DFT results

[DFT (r2SCAN)] ZrTa₂C₃ in C2/m, C2/m order (remark: doubtful: it includes the strain energy of another functional's geometry): ΔHf = -0.88 eV per atom
[DFT (PBEsol)] tantalum pentoxide in Pmm2 (remark: doubtful: it includes the strain energy of another functional's geometry): ΔHf = -2.85 eV per atom; vs experimental value: Ta2O5 (β, orthorhombic): formation enthalpy -2047.3 kJ/mol, or -3.0313 eV/atom
[SevenNet-l3i5 (machine-learned potential)] SnO in Cmce (remark: doubtful: it includes the strain energy of another functional's geometry): ΔHf = -1.16 eV per atom; vs experimental value: SnO (tetragonal, P4/nmm): formation enthalpy -280.71 kJ/mol (298 K)
[DFT (PBE)] Au₃Ga₃Sn₂ in Pmm2: ΔHf = -0.04 eV per atom